Simulation summary

With ωB97M-V//PBE0-D3(BJ), we obtain for the gas-phase reaction Y(NMe2)3 + NH3 → Y(NH2)(NMe2)2 + HNMe2 (remark: not checked against measurements; the saddle lies below the separated products; the reactants first form a complex; the barrier from the reactants' complex may be much higher) a HTS − ΣH(separated reactants) at 298 K, one step of -55.8 kJ/mol, a Gibbs free energy of activation at 298 K and 1 bar (one step, relative to separated reactants) of -11 kJ/mol, a Gibbs free energy of activation at 500 K and 1 bar (one step, relative to separated reactants) of 20 kJ/mol and a Gibbs free energy of activation at 700 K and 1 bar (one step, relative to separated reactants) of 50 kJ/mol. With CCSD(T)//ωB97X-D3(BJ), we obtain for the gas-phase ligand exchange Si(CH3)3(N(CH3)2) + BH3 → SiH(CH3)2(N(CH3)2) + BH2CH3 (remark: not checked against measurements) a ΔH‡ (298 K, singlet path, vs. separated reactants) of 42.9 kJ/mol. Calculations on the gas-phase reaction Mg(OEt)2 + H2O → Mg(OH)(OEt) + EtOH with PBE0-D3(BJ) (remark: not checked against measurements; the saddle lies below the separated products; the reactants first form a complex; the barrier from the reactants' complex may be much higher) yield a HTS − ΣH(separated reactants) at 298 K, one step of -87.8 kJ/mol and an entropy of the transition state relative to the separated reactants at 298 K and 1 bar, single step of -148 J/(mol K). With PBE0-D3(BJ)//ωB97X-D3(BJ), we obtain for the gas-phase oxidative addition of CH₃CH₂I to Rh(CH₂CHCH₂)(CO)₂ to form Rh(CH₂CHCH₂)(C₂H₅)I(CO)₂ (remark: the same calculation in ωB97M-V missed its lab check on activation energies; backside and radical paths weren't searched) a ΔH‡ (298 K, singlet path, vs. separated reactants) of 134.9 kJ/mol. With PBE0-D3(BJ), we obtain for the gas-phase reaction Se(NMe2)2 → SeH(NMe2) + MeN=CH2 (remark: not checked against measurements) an enthalpy of activation at 298 K (one step) of 185.0 kJ/mol and a STS − S_reactants at 298 K and 1 bar, single step of 14 J/(mol K). With RPBE//PBE0-D3(BJ), we obtain for the gas-phase reaction Ru(CH2CHCH2)2(cod) → Ru(cod) + CH2CHCH2CH2CHCH2 (cod: 1,5-cyclooctadiene) (remark: the same calculation in ωB97M-V missed its lab check on main-group barriers) an activation enthalpy at 298 K (one step) of 225.7 kJ/mol. With PBE0-D3(BJ), we obtain for the gas-phase reaction In(OEt)3 + H2S → In(OEt)2(SH) + EtOH (remark: not checked against measurements; the reactants first form a complex; the barrier from the reactants' complex may be much higher) a HTS − ΣH(separated reactants) at 298 K, one step of -52.1 kJ/mol and an entropy of the transition state relative to the separated reactants at 298 K and 1 bar, single step of -161 J/(mol K). With r²SCAN-D4//PBE0-D3(BJ), we obtain for the gas-phase reaction SnH3(NMe2) → SnH2 + HNMe2 (remark: not checked against measurements) an enthalpy of activation at 298 K (one step) of 161.1 kJ/mol. Calculations on the gas-phase protolysis ScCp3 + HI → ScCp2I + CpH with PBE0-D3(BJ)//ωB97X-D3(BJ) (remark: the same calculation in ωB97M-V missed its lab check on activation energies) yield a ΔH‡ (298 K, singlet path, vs. separated reactants) of -5.5 kJ/mol. Calculations on the gas-phase reaction Te(OEt)2 → Te(OH)(OEt) + C2H4 with ωB97M(2)//PBE0-D3(BJ) (remark: not checked against measurements) yield an enthalpy of activation at 298 K (one step) of 246.9 kJ/mol. With PBE0-D3(BJ), we obtain for the gas-phase reaction TeEt2 → TeHEt + C2H4 (remark: not checked against measurements) an enthalpy of activation at 298 K (one step) of 231.9 kJ/mol and a STS − S_reactants at 298 K and 1 bar, single step of 10 J/(mol K). Calculations on the gas-phase silylation InCp + SiH4 → In(SiH3) + CpH with PW6B95-D3(BJ)//ωB97X-D3(BJ) (remark: not checked against measurements) yield a ΔH‡ (298 K, singlet path, vs. separated reactants) of 194.5 kJ/mol. With r²SCAN-D4//PBE0-D3(BJ), we obtain for the gas-phase reaction InMe2(dmp) + HF → InMe2F + NMe2Pr (dmp: 3-dimethylaminopropyl) (remark: not checked against measurements; the barrier from the reactants' complex may be much higher) a HTS − ΣH(separated reactants) at 298 K, one step of 0.8 kJ/mol. Calculations on Ti(CH₃)Cl₃ + SiH₂ → Ti(SiH₂CH₃)Cl₃ (insertion, gas phase) with PW6B95-D3(BJ)//ωB97X-D3(BJ) (remark: the same calculation in ωB97M-V missed its lab check on activation energies) yield a ΔH‡ (298 K, singlet path, vs. separated reactants) of -9.6 kJ/mol. With PBE0-D3(BJ)//ωB97X-D3(BJ), we obtain for the gas-phase reaction CH3CH2OH + Si(O)(OSiH3)3 → CH2CH2OH + Si(OH)(OSiH3)3 (second reactant: a molecular model of a non-bridging oxygen, which is an Si-O radical; surface modeled: silica) (remark: not checked against measurements) an enthalpy of activation at 298 K (doublet pathway, from separated reactants) of -33.3 kJ/mol. With CCSD(T)//PBE0-D3(BJ), we obtain for the gas-phase reaction AlCl2(OMe) → AlHCl2 + HCHO (remark: not checked against measurements; the saddle lies below the separated products) an enthalpy of activation at 298 K (one step) of 185.1 kJ/mol. Calculations on the gas-phase reaction PH2(OEt) → PH3 + MeCHO with r²SCAN-D4//PBE0-D3(BJ) (remark: not checked against measurements) yield an enthalpy of activation at 298 K (one step) of 304.7 kJ/mol. With PW6B95-D3(BJ)//ωB97X-D3(BJ), we obtain for the gas-phase addition RuOF4 + NH3 → Ru(NH2)(OH)F4 (remark: not checked against measurements; spin-contaminated) a ΔH‡ (298 K, singlet path, vs. separated reactants) of 137.1 kJ/mol. Calculations on the gas-phase reaction OsCp2 + NH3 → OsCp(NH2) + CpH with PBE0-D3(BJ) (remark: not checked against measurements; the saddle lies below the separated products; the barrier from the reactants' complex may be much higher) yield a HTS − ΣH(separated reactants) at 298 K, one step of 202.6 kJ/mol and an entropy of the transition state relative to the separated reactants at 298 K and 1 bar, single step of -131 J/(mol K). Calculations on the ligand redistribution ReCl₅(g) + Si₂H₆(g) → ReHCl₄(g) + SiH₃SiH₂Cl(g) with r²SCAN-D4//ωB97X-D3(BJ) (remark: not checked against measurements; strong spin-orbit coupling is left out) yield an activation enthalpy ΔH‡ at 298 K for the triplet pathway from isolated reactants of 43.6 kJ/mol. Calculations on the HfF₃ + SiH₃F abstraction channel of the gas-phase HfF₄ + SiH₃ reaction with PBE0-D3(BJ)//ωB97X-D3(BJ) (remark: the same calculation in ωB97M-V missed its lab check on activation energies; the saddle lies below the separated products; strong spin-orbit coupling is left out) yield an enthalpy of activation at 298 K (doublet pathway, from separated reactants) of 33.6 kJ/mol. Calculations on the gas-phase reaction Al(N(CH3)2)F2 → AlHF2 + CH3NCH2 with rev-vdW-DF2//PBE0-D3(BJ) (remark: the same calculation in ωB97M-V missed its lab check on main-group barriers; the saddle lies below the separated products) yield an activation enthalpy at 298 K (one step) of 141.3 kJ/mol. Calculations on the gas-phase reaction Ir(acac)(chd) + H2 → IrH(chd) + Hacac (acac: acetylacetonato, chd: 1,3-cyclohexadiene) with r²SCAN-D4//ωB97M-V (remark: not checked against measurements; the saddle lies below the separated products; oxidative addition wasn't searched) yield a HTS − ΣH(separated reactants) at 298 K, one step of 102.8 kJ/mol. With r²SCAN-D4//PBE0-D3(BJ), we obtain for the gas-phase reaction MgMe2 + H2O → MgMe(OH) + CH4 (remark: not checked against measurements; the reactants first form a complex; the barrier from the reactants' complex may be much higher) a HTS − ΣH(separated reactants) at 298 K, one step of -51.3 kJ/mol. Calculations on the gas-phase reaction ZnMe(NHEt) → ZnMe(NH2) + C2H4 with PBE0-D3(BJ) (remark: not checked against measurements) yield an enthalpy of activation at 298 K (one step) of 252.0 kJ/mol and a STS − S_reactants at 298 K and 1 bar, single step of -1 J/(mol K). With ωB97M-V//PBE0-D3(BJ), we obtain for the gas-phase reaction Ge(OEt)4 + HF → GeF(OEt)3 + EtOH (remark: not checked against measurements; the barrier from the reactants' complex may be much higher) a HTS − ΣH(separated reactants) at 298 K, one step of 20.5 kJ/mol, a Gibbs free energy of activation at 298 K and 1 bar (one step, relative to separated reactants) of 63 kJ/mol, a Gibbs free energy of activation at 500 K and 1 bar (one step, relative to separated reactants) of 93 kJ/mol and a Gibbs free energy of activation at 700 K and 1 bar (one step, relative to separated reactants) of 122 kJ/mol. Calculations on the gas-phase reaction Sn(NHtBu)4 → Sn(NH2)(NHtBu)3 + Me2C=CH2 with ωB97M(2)//PBE0-D3(BJ) (remark: not checked against measurements) yield an enthalpy of activation at 298 K (one step) of 268.4 kJ/mol. With PBE0-D3(BJ)//ωB97X-D3(BJ), we obtain for the gas-phase reaction HfCpCl3 + cyclo[NHSiH2NHSiH2] → Hf(NHSiH2NHSiH2(cyclo[CHCHCHCHCH]))Cl3 (second reactant: a molecular model of a silazane ring of two Si; surface modeled: silicon nitride) (remark: not checked against measurements; another of the model's groups binds in the highest saddle, which may lie too low; a structure keeps a stray imaginary mode) a ΔH‡ (298 K, singlet path, vs. separated reactants) of 65.1 kJ/mol. Calculations on the gas-phase reaction Al(CH2CHCH2)(CH3)2 → Al(CH2CHCH)(CH3) + CH4 with RPBE//PBE0-D3(BJ) (remark: the same calculation in ωB97M-V missed its lab check on main-group barriers) yield an activation enthalpy at 298 K (one step) of 186.9 kJ/mol. With ωB97M(2)//PBE0-D3(BJ), we obtain for the gas-phase reaction Y(EtCp)3 + HF → Y(EtCp)2F + EtCpH (remark: not checked against measurements; the reactants first form a complex; the barrier from the reactants' complex may be much higher) a HTS − ΣH(separated reactants) at 298 K, one step of -22.8 kJ/mol. Calculations on the gas-phase reaction Zr(OMe)3(OiPr) → ZrH(OMe)3 + Me2CO with ωB97M(2)//ωB97M-V (remark: not checked against measurements; the saddle lies below the separated products) yield an enthalpy of activation at 298 K (one step) of 184.6 kJ/mol. Calculations on the gas-phase addition WO2Cl2 + H2 → W(OH)2Cl2 with CCSD(T)//ωB97X-D3(BJ) (remark: not checked against measurements; strong spin-orbit coupling is left out; its basis overbinds saddles with such heavy atoms, so the barrier is probably too low) yield a ΔH‡ (298 K, singlet path, vs. separated reactants) of 248.0 kJ/mol.